O at the Σ3 (111)[1-10] symmetric tilt grain boundary in fcc Ir, one solute atom per 0.77 nm² by r2SCAN meta-GGA (remark: this method missed its lab check) -> segregation energy from a substitutional site in bulk Ir (negative if bound) (most stable site) -0.19 eV